According to r2SCAN+rVV10, the reaction Cl* + H* → HCl(g) (recombinative desorption) at two top atoms that face each other across a trough (Si-Cl and Si-H) on otherwise hydrogen-covered silicon (110) surface (1.25 nm² surface cell) (remark: this method missed its lab check on barriers) has an activation barrier of 2.96 eV, a reverse barrier (from the adsorbed products) of 0.07 eV and an overall barrier (largest rise from any state to a later one, desorption included) of 3.12 eV.
At the RPBE//r2SCAN+rVV10 level, the ligand transfer F* + B(NMe2)3 → NMe2* + BF(NMe2)2, which hands NMe2 to a top La atom (originally bonded to 9 F) on LaF3(0001) surface (1.33 nm² surface cell) (remark: r2SCAN+rVV10 missed its lab check on barriers; a higher saddle may lie on the way; a lower path may exist; other bonds change too) shows an activation barrier (from the adsorbed state) of 2.05 eV, a transition-state energy (relative to the separated reactants) of 2.67 eV, a reverse barrier (from the adsorbed products) of 0.27 eV and an overall barrier (largest rise from any state to a later one, desorption included) of 2.67 eV.